Q: What does scalar-relativistic LDA give for the C–Ti pair (neutral atoms, isolated) (lowest electronic state found, relative to the separate atoms) (remark: not checked against measurements)?
A: The interaction energy at a separation of 0.35 Å is 836.7 eV, the interaction energy at a separation of 0.4 Å is 601.7 eV, the interaction energy at a separation of 0.45 Å is 446.6 eV, the interaction energy at a separation of 0.5 Å is 336.5 eV, the interaction energy at a separation of 0.6 Å is 188.8 eV and the interaction energy at a separation of 0.7 Å is 103.0 eV.

Task: estimate the PBEsol ΔSCF on r2SCAN+rVV10 geometries result for a C atom (bonded to O and Co, and to Cu of the surface; one of 2 alike) of intact adsorbed CoCp(CO)2 on bare Cu(111) surface (coverage 1.14 per nm²) (remark: not checked against measurements).
Answer: ΔE_B(C 1s) relative to C bound to O and Co in CoCp(CO)2 gas after adding Φ of the adsorbate-free surface -1.89 eV

Q: What does LAK with a full core hole on r2SCAN geometries give for an O atom (neighbours Ga at 1.89 Å (which has 4 O), Zn at 1.98 Å (4 O), Zn at 2.07 Å (4 O), In at 2.24 Å (5 O); 3.23 Å from the defect) at an O vacancy (charge +2; the missing O was bonded to 1 In, 1 Ga and 1 Zn; nearest metals Zn at 2.0 Å, Ga at 2.3 Å, In at 2.5 Å, Ga at 3.1 Å and Ga at 3.3 Å) in glassy InGaZnO4 (1 eV broadening, energy scale calibrated to ZnO's measured peak) (remark: such values missed their lab check; a learned potential made the glass)?
A: The O K-edge absorption onset at a cross section of 0.25 Mb is 532.59 eV, the intensity-weighted mean energy of the O K-edge absorption (528–548 eV) is 538.31 eV, the photon energy of the 1st of 2 absorption maxima at the oxygen K edge is 534.1 eV and the energy position of oxygen K-edge XANES peak 2 of 2 is 542.7 eV.

Task: estimate the RPBE result for pseudomorphic Ir on Re(0001) (remark: the same calculation in r2SCAN+rVV10 missed its lab check on wetting).
Answer: wetting energy per atom for monolayer 1 (relative to unstrained bulk metal, negative if wetting is favorable) -0.61 eV, ΔE_f (ML 2) per atom vs. unstrained bulk metal 0.23 eV, ΔE_f (ML 3) per atom vs. unstrained bulk metal -0.02 eV, change in surface energy on adding the first monolayer, relative to the bulk metal -1.45 J/m^2, monolayer binding energy per adatom, relative to atoms in vacuum, for the first ML (> 0 if bound) 7.14 eV and overlayer-to-subsurface energy difference per atom, E_sub − E_surf, for the first ML capped by one substrate layer 0.43 eV

Q: What does r2SCAN on r2SCAN+rVV10 geometries give for the reaction Si-N + NH3 → Si-NH2 + H-N of one molecule with one Si-N bond in Si52N56H16 supercell representing Si-rich amorphous SiN:H with 13 at% H (at one 1.78 Å bond picked for a low transition state, with the attacked Si bonded to 3 N and 1 Si, and the leaving N to 3 Si at angles of 103° and 113° to the bond) (remark: barely checked against measurements; the glass is a bond-switching model; probably about 0.2 eV too low, to judge by coupled cluster on molecules)?
A: The reaction barrier measured from the free molecule and the empty glass is 0.27 eV and the activation barrier ΔE‡ referenced to the molecule's most stable precursor state at the bond is 0.94 eV.

Task: estimate the scalar-relativistic LDA result for the Ar–La pair (neutral atoms, isolated) (lowest electronic state found, head-on collision, by centre-of-mass energy) (remark: not checked against measurements).
Answer: internuclear separation at closest approach for E = 1000 eV 0.596 Å and internuclear separation at closest approach for E = 3000 eV 0.4086 Å

Task: estimate the r2SCAN-D4/SMD//B3LYP-D4 result for the aqueous cleavage of the Zn-O bond of Zn(OH)(H2O)2-OSn(OH)3 (a cluster model of an oxide of In, Ga, Zn or Sn, such as IGZO or ITO) by water (3 further explicit waters, in pure water, hydrolysis) (remark: this method missed its lab check; includes the metal's uptake of water; the metal may hold too few waters; forms with a further bridge, which can be much lower, were left out).
Answer: reactant-complex free energy at 25 °C, referenced to the free reactants -78.7 kJ/mol, ΔG(separated reactants → TS) at 25 °C for Zn–O rupture -55.1 kJ/mol and Gibbs free energy change from the separated reactants to the product complex at 25 °C -70.1 kJ/mol

Q: What does r2SCAN meta-GGA give for the vacancy-P pair (VO–PSi) in quartz (silicon(IV) oxide) (space group P3221) (net spin 0 μB at charge +1 and 1 μB at charge 0, in a metastable form at charge 0) (remark: one vibration describes it poorly; such barriers missed their lab check, and real ones can be far lower)?
A: The classical hole-capture energy barrier from the crossing of the configuration-coordinate curves, initial charge 0 is 1.35 eV.

Q: What does r2SCAN+rVV10 give for a free-standing (201) slab of antipolar orthorhombic (Pbca) ZrO2 with 8 cation layers (indexed on a 10.1 × 5.3 × 5.1 Å cell, bare) (remark: not checked against measurements)?
A: The mean bond distance from surface O to its 2 nearest-neighbor cations is 2.06 Å, the mean Bader charge of 2-coordinate oxygen at the surface is -1.33 e, the mean bond distance from surface O to its 3 nearest-neighbor cations is 2.14 Å and the mean Bader charge of 3-coordinate oxygen at the surface is -1.31 e.

Task: estimate the HSE06 ΔSCF on r2SCAN+rVV10 geometries result for bare α-Al2O3(1-102) (remark: its calibration, in a metal, may not carry over).
Answer: aluminum 2p3/2 ionisation energy (interior line, approx. 4 Å below the surface, relative to vacuum, calibrated against a single measured line) 79.05 eV

Q: What does HSE06 on r2SCAN geometries give for a Ga atom (bonded to 4 O; 3.90 Å from the defect) at interstitial H (charge -1; as H on metal; nearest metals Zn at 1.6 Å, Zn at 1.7 Å, In at 2.6 Å, Ga at 2.9 Å and Zn at 3.2 Å) in amorphous 2:1:1 indium-gallium-zinc oxide (remark: such values missed their lab check; a learned potential made the glass; usually not the lowest form at this charge; includes a lasting rearrangement of the glass)?
A: The ⁷¹Ga C_Q is -9.0 MHz.

Q: What does HISS give for a regular O atom (as a self-trapping site) near the interface of amorphous HfO2 on amorphous In3GaZn2O8 (5.3 Å into the amorphous HfO2 from interface 2, at a site bonded to 2 Hf, Fermi level at the VBM of amorphous In3GaZn2O8) (remark: one site in one model; not checked against measurements)?
A: The formation energy of the 0 charge state from the as-built neutral site is 0.00 eV.

Task: estimate the PBEsol on r2SCAN+rVV10 geometries result for a rutile cell of 8 TiO2 formula units in which 1 In and 1 V occupy Ti sites (lowest arrangement found, stress-free, space group P1, the ideal rutile cell's axes a ≤ b) (remark: this method missed its lab check).
Answer: high-frequency dielectric constant along a 6.59, ion-clamped dielectric constant along b 6.51 and cc component of the high-frequency dielectric tensor ε_∞ 7.77

Task: estimate the HSE06+rVV10 on r2SCAN+rVV10 geometries result for single Sr adatom on a free-standing pristine hexagonal SiO2 bilayer (where it lands, in a periodic sheet of 84 atoms).
Answer: E_HOMO − E_vac (atom side) -3.02 eV and E_LUMO − E_vac (atom side) -2.21 eV

Q: What does r2SCAN on r2SCAN+rVV10 geometries give for the reaction Si-C + H2 → Si-H + H-C of one molecule with one Si-C bond in hydrogenated amorphous silicon carbonitride (SiCN:H) with 39% H (modelled as Si36N22C28H54) (at one 1.89 Å bond picked as typical, with the attacked Si bonded to 1 N and 3 C, and the leaving C to 4 Si at angles of 89°, 104° and 132° to the bond) (remark: barely checked against measurements; the glass is a bond-switching model; probably about 0.2 eV too low, to judge by coupled cluster on molecules)?
A: The reaction barrier measured from the free molecule and the empty glass is 3.31 eV and the activation barrier ΔE‡ referenced to the molecule's most stable precursor state at the bond is 3.12 eV.

Task: estimate the r2SCAN+rVV10 on rev-vdW-DF2 geometries result for an ordered monolayer of the amine C6H7N (R-NH2 → RNH2*, R = phenyl) on (001) face of bare monoclinic WO3 (3.69 molecules per nm², 2 per cell) (remark: not checked against measurements).
Answer: grafting energy per molecule from the vapour onto the ungrafted surface (favourable when negative) -1.63 eV

Task: estimate the HSE06 on r2SCAN geometries result for 4H-SiC (P63mc) with Sb on 1.56% of the Si sites (7.6×10²⁰ cm⁻³) (periodic array of neutral dopants, site beside 4 C (hexagonal), at the undoped r2SCAN lattice, site symmetry 3m, no spin-orbit coupling) (remark: not checked against measurements; another form is close in energy, and other methods may prefer it).
Answer: Fermi energy measured from the bottom of the conduction band in the dopant-free host with as many added electrons and a uniform neutralizing background 0.291 eV

Task: estimate the r2SCAN + harmonic transition-state theory result for F_i diffusion in cubic AlIr (space group Pm-3m) (remark: not checked against measurements; the real crystal is probably full of vacancies, unlike this ideal one; most of the impurity would be trapped at vacancies, so a measured diffusivity would be lower).
Answer: common logarithm of the diffusion constant in m² s⁻¹ at 100 °C -13.4, common logarithm of the diffusion constant in m² s⁻¹ at 400 °C -10.5, common logarithm of the diffusion constant in m² s⁻¹ at 800 °C -9.2, Arrhenius activation energy E_a of diffusion at 400 °C 0.47 eV and base-10 logarithm of the Arrhenius prefactor for diffusion in m²/s at 400 °C -7.0

Task: estimate the PBE0-D3(BJ)/SMD//B3LYP-D4 with no outer waters result for Co(H2PO4)(H2O)5+ + H2PO4- = Co(H2PO4)2(H2O)4 + H2O (aqueous) (ligand, in any protonation state: phosphate) (remark: the same calculation in ωB97M-V/SMD missed its lab check; the method's mean absolute error on like measurements is 8.8 log units).
Answer: log10 of the complex formation constant at 25 °C 7.7

Q: What does transition-state theory on r2SCAN+rVV10 give for the reaction [C2H5O]* + HfCl4 → Cl* + [C2H5O]HfCl3 at a full inhibitor layer of ethanol (bound by EtOH → C2H5O* + ½ H2; 6.7 per nm²) on clean TiN(100) (1.78 nm² cell, gas at 10 Pa) (remark: not checked against measurements; from a constrained structure, not a true saddle; in the adsorbed product the ligand only bridges to the surface; the constraint may raise the top; with estimated vibrations)?
A: The lg(r_net / s⁻¹) per site, competing pathways excluded, T = 150 °C is -15.6, the lg(r_net / s⁻¹) per site, competing pathways excluded, T = 250 °C is -12.7 and the lg(r_net / s⁻¹) per site, competing pathways excluded, T = 350 °C is -10.6.

Q: What does r2SCAN+rVV10 give for the removal of one surface atom as AlF(g) on initially bare Al(100), after adsorbing 3.1 F per nm² (1.27 nm² cell) (remark: not checked against measurements; a rebuilt layer, which a real surface needn't reach; an upper bound)?
A: The energy cost of removal at the easiest site found, with any ligands abstracted from the surface is 2.66 eV.

Q: What does scalar-relativistic r2SCAN give for the Zr–Tc pair (neutral atoms, isolated) (lowest electronic state found, head-on collision, by centre-of-mass energy) (remark: not checked against measurements)?
A: The internuclear separation at closest approach for E = 1000 eV is 0.665 Å and the internuclear separation at closest approach for E = 3000 eV is 0.4727 Å.

Task: estimate the harmonic transition-state theory on rev-vdW-DF2 result for the reaction C2* → 2 C* on Co/Si-terminated CoSi(100) precovered with 15.4 Si per nm² (1.17 nm² cell) (remark: this method missed its lab check on clean surfaces' barriers; the surface itself rearranges; the layer rearranges into a higher form than its reference, and a lower one may exist).
Answer: log₁₀ of the forward rate constant k_f (s⁻¹) at 200 °C 0.9, log₁₀ of the forward rate constant k_f (s⁻¹) at 300 °C 3.0, log₁₀ of the forward rate constant k_f (s⁻¹) at 400 °C 4.5 and log10 of the reverse reaction rate per site in s⁻¹ at unit coverages and 300 °C -3.6

Task: estimate the LAK + Boltzmann transport with a constant mean free path result for rhombohedral Al2Ti5C3 (space group R-3m) (r2SCAN structure) (remark: not checked against measurements).
Answer: transverse ordinary magnetoresistance Δρ/ρ_0 (three-axis mean, B × mean free path = 100 T·nm) 3.0 %, transverse ordinary magnetoresistance Δρ/ρ_0 (three-axis mean, B × mean free path = 1000 T·nm) 93 %, orbital contribution to the longitudinal magnetoresistance at Bλ = 100 T nm, averaged over x, y and z 1.5 % and orbital contribution to the longitudinal magnetoresistance at Bλ = 1000 T nm, averaged over x, y and z 19 %

Q: What does HSE06 on r2SCAN geometries give for an O atom (bonded to 2 In and 2 Zn; 3.28 Å from the defect) at an O vacancy holding one H (charge +1; as H on metal; the missing O was bonded to 2 In and 2 Zn; nearest metals Zn at 1.7 Å, In at 2.5 Å, In at 2.7 Å, Zn at 2.8 Å and Ga at 3.1 Å) in amorphous 5:1:3 indium-gallium-zinc oxide (remark: such values missed their lab check; a learned potential made the glass; includes a lasting rearrangement of the glass)?
A: The C_Q(¹⁷O) is 3.36 MHz.

Task: estimate the HSE06 band edges on the r2SCAN+rVV10 line-up result for a shorted MIM capacitor with a wurtzite AlN(0001) dielectric and Mo(111) electrodes (8 cation planes thick, bcc Mo strained to fit the film, abrupt single-domain model) (remark: this method missed its lab check; an electrode reconstructed).
Answer: electron barrier Φ_e at the interface with negative bound polarization charge 2.92 eV, E_C − E_F at the interface that the polarisation points towards 2.89 eV, Φ_p (P pointing away from the interface) 2.75 eV and p-type SBH (polarization into the interface) 2.78 eV

Q: What does r2SCAN ΔSCF on r2SCAN+rVV10 geometries give for an N atom (in N2; bonded to N, and to Ru of the surface) of reacted N2O (split into N2 (on Ru) and O (on Ru)) on bare Ru(0001) surface (coverage 0.99 per nm²) (remark: not checked against measurements; other products may be lower)?
A: The change in N 1s binding energy from that of N bonded to N in N2O vapour, after adding the surface's pre-adsorption work function is -3.12 eV, the N 1s core-level shift in the initial-state approximation (referenced to N bonded to N in gas-phase N2O, with the pre-adsorption work function added) is 1.24 eV and the N 1s binding-energy shift due to final-state effects (relative to N bonded to N in N2O gas, with the adsorbate-free surface's work function added) is -4.36 eV.

Q: What does ωB97M-V//ωB97X-D3(BJ) give for the gas-phase dissociative ionization e⁻ + GaH2(NHtBu) → GaH2 + NHtBu⁺ (rearranged) + 2 e⁻ (remark: not checked against measurements)?
A: The thermodynamic threshold (T = 0 K) is 8.61 eV.

Q: What does LC-ωPBE-D3(BJ)/SMD//B3LYP-D4 with no outer waters give for the aqueous conversion of [Ga(C2H3N3)(OH)(H2O)4]²⁺ (octahedral, singlet, ligand bound by 1 ring N, protonated at ring N) to [Ga(C2H3N3)(OH)(H2O)3]²⁺ (trigonal bipyramidal, singlet, ligand bound by 1 ring N, protonated at ring N) (balanced by liquid water; ligand, in any protonation state: 1,2,4-triazole) (remark: not checked against measurements)?
A: The standard Gibbs energy change at 25 °C is 12.2 kJ/mol.

Task: estimate the r2SCAN meta-GGA result for Mn at the Σ9 (114)[1-10] symmetric tilt boundary in body-centred cubic Mo (substituting for Mo, 4.75 solute atoms per nm²) (remark: the functionals differ on the solute's moment).
Answer: Mn dopant magnetic moment 2.25 μ_B

Q: What does CCSD(T)//PBE0-D3(BJ) give for the gas-phase reaction WBr5 + NH3 → WBr4(NH2) + HBr (remark: not checked against measurements; spin-orbit coupling is treated only roughly)?
A: The ΔH_rxn at 298 K is -10.7 kJ/mol.

Q: What does r2SCAN meta-GGA give for an O atom (bonded to 3 In; to 4 In without the defect; 1.98 Å from the defect) at an O vacancy holding two H (charge +2; as one H on metal and a hydroxyl; the missing O was bonded to 3 In and 1 Zn; nearest metals In at 2.0 Å, Zn at 2.1 Å, In at 2.3 Å, In at 2.7 Å and Ga at 3.1 Å) in amorphous 4:2:3 indium-gallium-zinc oxide (remark: such values missed their lab check; a learned potential made the glass)?
A: The C_Q(¹⁷O) is -1.40 MHz and the EFG asymmetry parameter η is 0.78.